LaAgAl (Pnma) / r2SCAN / magnetic moment per atom 0.00 Bohr magnetons per atom
tetragonal YBeSi (No. 119) / r2SCAN / magnetic moment per atom 0.00 Bohr magnetons per atom
TiNb2MoC4 (P3m1) / r2SCAN / magnetic moment per atom 0.00 Bohr magnetons per atom
monoclinic Si2H6ClF (No. 8) / r2SCAN+D4 / magnetic moment per atom 0.00 Bohr magnetons per atom
monoclinic Na2HgS2 (No. 12) / r2SCAN / magnetic moment per atom 0.00 Bohr magnetons per atom
monoclinic CaMgSi2N4 (No. 7) / r2SCAN / magnetic moment per atom 0.00 Bohr magnetons per atom
La3Mn2As2F7 (Amm2) / r2SCAN+U / magnetic moment per atom 0.00 Bohr magnetons per atom
monoclinic europium tantalate (EuTaO4) (No. 13) / r2SCAN (remark: the magnetic order is undecided) / magnetic moment per atom 0.00 Bohr magnetons per atom
Cu2SiTe3 (C2221) / r2SCAN / magnetic moment per atom 0.00 Bohr magnetons per atom
triclinic BaAgP7 (No. 2) / r2SCAN / magnetic moment per atom 0.00 Bohr magnetons per atom
triclinic K3Fe4Cl12 (No. 1) / r2SCAN+U+rVV10 / magnetic moment per atom 0.00 Bohr magnetons per atom
tetragonal bismuth monoselenide (BiSe) (No. 82) / r2SCAN+rVV10 / magnetic moment per atom 0.00 Bohr magnetons per atom
trigonal RbPbLu4Te4 (No. 164) / r2SCAN / magnetic moment per atom 0.00 Bohr magnetons per atom
BaHfSe3 (R-3c) / r2SCAN+rVV10 / magnetic moment per atom 0.00 Bohr magnetons per atom
tetragonal NaCuSe (No. 129) / HSE06 / magnetic moment per atom 0.00 Bohr magnetons per atom
SrHgSnS4 (Ama2) / r2SCAN+rVV10 / magnetic moment per atom 0.00 Bohr magnetons per atom
cubic KBaMnIO6 (No. 216) / r2SCAN+U / magnetic moment per atom 0.00 Bohr magnetons per atom
Ce8Re13B12 (R-3m) / r2SCAN / magnetic moment per atom 0.00 Bohr magnetons per atom
hexagonal Sc3Zr3FeSb2 (No. 189) / PBEsol / magnetic moment per atom 0.00 Bohr magnetons per atom
Na3Si5B3O16 (P63) / r2SCAN / magnetic moment per atom 0.00 Bohr magnetons per atom
BaNbO2N (Pmc21) / r2SCAN / magnetic moment per atom 0.00 Bohr magnetons per atom
triclinic NaFe2O3 (No. 2) / r2SCAN / magnetic moment per atom 0.01 Bohr magnetons per atom
Co2NbSn (Fm-3m) / r2SCAN+rVV10 / magnetic moment per atom 0.75 Bohr magnetons per atom [measured: saturation moment per atom = 0.172 μB]
triclinic Li3RuO3 (No. 1) / r2SCAN / magnetic moment per atom 0.00 Bohr magnetons per atom